DFT results

According to r2SCAN molecular dynamics, one impact of a neutral 14.3 eV Xe atom on pristine Pt(111) (45° off-normal incidence, aimed along a line 1.37 Å from one top-layer Pt atom and 0.74 Å from another, substrate temperature 0 K, depths relative to the highest substrate atom, negative above it) (remark: one trajectory, not a mean) has an E_kin,slab(t = 337.4 fs) of 2.63 eV.
According to r2SCAN molecular dynamics, one impact of a neutral 5 eV Ar atom on graphite(0001) (incident at 60° from the normal, on a line that passes 1.42 Å from C at the top and 1.17 Å from C at the top, slab at 0 K, depths below the host's highest atom, negative above it) (remark: the total energy wasn't well conserved; one trajectory, not a mean) has an E_kin,slab(t = 207.9 fs) of 0.94 eV.